Simulation summary

PET-OMat-S (machine-learned potential) predicts that a neutral Cr vacancy (next to 4 Cr and 8 Ni) in Cr3Ni5 (Cmmm) (32-atom cell, Ni-rich) has a defect formation enthalpy ΔH$_f$ of 1.64 eV.

DFT-r2SCAN gives a neutral Ag-on-Al antisite (12-fold site) in YAg4Al8 (C2/m) (26-atom cell, from the pure elements) a defect formation enthalpy ΔH$_f$ of -0.38 eV.

DFT-PBEsol gives a neutral Zn-site vacancy (V$_\text{Zn}$) (6-fold site) in Cu$_6$MgZn$_6$ (P6/mmm, #191) (39-site supercell, all Δμ = 0 relative to the elemental phases) a defect formation enthalpy ΔH$_f$ of 1.22 eV.

SevenNet-0 (machine-learned potential) predicts that the neutral C interstitial (C$_\text{i}$) in AlZn (P4/nmm, #129) (in the aluminum-rich limit, using a cell of 32 atoms) has a defect formation enthalpy ΔH$_f$ of 1.18 eV.

PET-OMat-S (machine-learned potential) gives a neutral K-site vacancy (V$_\text{K}$) (site 1 of 2) in Cl$_6$K$_2$SbTl (R3, #146) (30-site supercell, all Δμ = 0 relative to the elemental phases) a defect formation enthalpy ΔH$_f$ of 3.78 eV.

DFT-HSE06 gives a neutral Si-site vacancy (V$_\text{Si}$) (site 2 of 2) in ordered Sn$_{0.2}$Ge$_{0.6}$Si$_{0.2}$ (Cm, #8) (30-site supercell, all Δμ = 0 relative to the elemental phases) (remark: doubtful: it includes the strain energy of another functional's geometry) a defect formation enthalpy ΔH$_f$ of 3.03 eV.

LAK gives a neutral Mo vacancy in NbW3MoC5 (P3m1) (40-atom cell, from the pure elements) (remark: doubtful: it includes the strain energy of another functional's geometry) a defect formation enthalpy ΔH$_f$ of 5.55 eV.

rev-vdW-DF2 predicts that a neutral Ru antisite on the Ga site (Ru$_\text{Ga}$) (next to 3 Ru and 6 Sc) in GaRuSc (P-62m, #189) (27-site supercell, all Δμ = 0 relative to the elemental phases) (remark: doubtful: it includes the strain energy of another functional's geometry) has a defect formation enthalpy ΔH$_f$ of 1.40 eV.

DFT-PBEsol gives a neutral Zr-on-Ga antisite in Zr4GaSnC2 (P-6m2) (32-atom cell, from the pure elements) a defect formation enthalpy ΔH$_f$ of 1.68 eV.

DFT-r2SCAN predicts that a neutral Ti antisite on the In site (Ti$_\text{In}$) in BiInTi$_6$ (Amm2, #38) (32-site supercell, all Δμ = 0 relative to the elemental phases) has a defect formation enthalpy ΔH$_f$ of 0.89 eV.

DFT-PBEsol gives a neutral La antisite on the Tl site (La$_\text{Tl}$) (site 1 of 2) in LaScSe$_4$Tl$_2$ (P2/m, #10) (32-site supercell, all Δμ = 0 relative to the elemental phases) a defect formation enthalpy ΔH$_f$ of -1.32 eV.

DFT-HSE06 gives the neutral O interstitial (O$_\text{i}$) in GePdPt (P4/nmm, #129) (24-site supercell, all Δμ = 0 relative to the elemental phases) (remark: doubtful: it includes the strain energy of another functional's geometry) a defect formation enthalpy ΔH$_f$ of 0.26 eV.

DFT-PBEsol predicts that neutral interstitial Sn (Sn$_\text{i}$) in ordered Sn$_6$Ge$_{0.5}$Si$_{0.5}$O$_8$ (P3m1, #156) (30-site supercell, all Δμ = 0 relative to the elemental phases) has a defect formation enthalpy ΔH$_f$ of 1.82 eV.

DFT (LDA) predicts that a neutral Al-on-Ge antisite in CoAl6Ge2 (P31m) (27-atom cell, from the pure elements) (remark: doubtful: it includes the strain energy of another functional's geometry) has a defect formation enthalpy ΔH$_f$ of 0.30 eV.

DFT-r2SCAN gives a neutral K vacancy in K2B2Se7 (P-1) (44-atom cell, from the pure elements) a defect formation enthalpy ΔH$_f$ of 3.60 eV.

mBEEF predicts that a neutral As-site vacancy (V$_\text{As}$) (next to 2 Ga and 2 In) in AlAs$_6$Ga$_3$In$_2$ (P2, #3) (24-site supercell, all Δμ = 0 relative to the elemental phases) (remark: doubtful: it includes the strain energy of another functional's geometry) has a defect formation enthalpy ΔH$_f$ of 2.92 eV.

DFT (LDA) gives a neutral S antisite on the Se site (S$_\text{Se}$) (site 3 of 5) in Pb$_5$SSe$_5$Sn (P1, #1) (36-site supercell, all Δμ = 0 relative to the elemental phases) (remark: doubtful: it includes the strain energy of another functional's geometry) a defect formation enthalpy ΔH$_f$ of -0.10 eV.

DFT-r2SCAN predicts that a neutral F interstitial in MgV2ZrO6 (R3) (40-atom cell, from the pure elements) (remark: doubtful: the run may have ended in a false, metastable or unconverged electronic or spin state) has a defect formation enthalpy ΔH$_f$ of -2.19 eV.

AM05 predicts that the neutral C interstitial (C$_\text{i}$) in Al$_3$CoCu$_2$ (P3m1, #156) (54-site supercell, all Δμ = 0 relative to the elemental phases) (remark: doubtful: it includes the strain energy of another functional's geometry) has a defect formation enthalpy ΔH$_f$ of 1.01 eV.

DFT-r2SCAN predicts that a neutral Si vacancy (site 7 of 7) in SnSi7C2 (Cm) (30-atom cell, from the pure elements) has a defect formation enthalpy ΔH$_f$ of 2.46 eV.

DFT-PBEsol gives neutral interstitial As (As$_\text{i}$) in ordered In$_{0.5}$Al$_{0.5}$As$_{0.25}$Sb$_{0.75}$ (P1, #1) (32-site supercell, all Δμ = 0 relative to the elemental phases) a defect formation enthalpy ΔH$_f$ of 1.70 eV.

LAK predicts that a neutral Ni antisite on the As site (Ni$_\text{As}$) in AsNiZn (F-43m, #216) (24-site supercell, all Δμ = 0 relative to the elemental phases) (remark: doubtful: it includes the strain energy of another functional's geometry) has a defect formation enthalpy ΔH$_f$ of 1.56 eV.

DFT-PBEsol predicts that a neutral Co-site vacancy (V$_\text{Co}$) (next to 6 Al and 6 Co) in AgAl$_2$Co$_2$ (R3m, #160) (35-site supercell, all Δμ = 0 relative to the elemental phases) has a defect formation enthalpy ΔH$_f$ of 1.19 eV.

DFT-PBEsol gives a neutral Ti-site vacancy (V$_\text{Ti}$) (site 2 of 3) in NbO$_{12}$Ti$_5$ (C2/m, #12) (36-site supercell, all Δμ = 0 relative to the elemental phases) a defect formation enthalpy ΔH$_f$ of 9.76 eV.

SevenNet-0 (machine-learned potential) gives a neutral As-site vacancy (V$_\text{As}$) (next to 3 Al and 1 In) in ordered In$_{0.5}$Al$_{0.5}$As$_{0.5}$Sb$_{0.5}$ (R3m, #160) (32-site supercell, all Δμ = 0 relative to the elemental phases) a defect formation enthalpy ΔH$_f$ of 2.41 eV.

r²SCAN+rVV10 gives a neutral Ni-site vacancy (V$_\text{Ni}$) (site 2 of 3) in Ni$_6$Sb (P4/mmm, #123) (in the antimony-rich limit, using a cell of 28 atoms) a defect formation enthalpy ΔH$_f$ of 1.61 eV.

SevenNet-l3i5 (machine-learned potential) predicts that a neutral Ni-site vacancy (V$_\text{Ni}$) (site 2 of 3) in La$_4$Ni$_3$Sb$_8$ (P-4m2, #115) (30-site supercell, all Δμ = 0 relative to the elemental phases) has a defect formation enthalpy ΔH$_f$ of 0.42 eV.

DFT (LDA) gives a neutral Pd-site vacancy (V$_\text{Pd}$) (site 4 of 4) in CuPd$_9$Zr$_2$ (P4/mmm, #123) (24-site supercell, all Δμ = 0 relative to the elemental phases) (remark: doubtful: it includes the strain energy of another functional's geometry) a defect formation enthalpy ΔH$_f$ of 2.26 eV.

DFT-PBEsol predicts that neutral interstitial Pb (Pb$_\text{i}$) in CdPb$_4$S$_5$ (Immm, #71) (30-site supercell, all Δμ = 0 relative to the elemental phases) has a defect formation enthalpy ΔH$_f$ of 2.16 eV.

DFT (LDA) gives a neutral Ca vacancy in Ca2Sc2Sb2P (I4/mmm) (35-atom cell, from the pure elements) (remark: doubtful: it includes the strain energy of another functional's geometry) a defect formation enthalpy ΔH$_f$ of 1.77 eV.

r²SCAN+SOC gives a neutral C interstitial in SrRhNiGa2 (I-4m2) (25-atom cell, from the pure elements) (remark: doubtful: it includes the strain energy of another functional's geometry) a defect formation enthalpy ΔH$_f$ of 2.00 eV.

DFT-r2SCAN gives a neutral Ga-site vacancy (V$_\text{Ga}$) (site 3 of 3) in AlGa$_3$N$_3$P (Pm, #6) (32-site supercell, all Δμ = 0 relative to the elemental phases) a defect formation enthalpy ΔH$_f$ of 1.99 eV.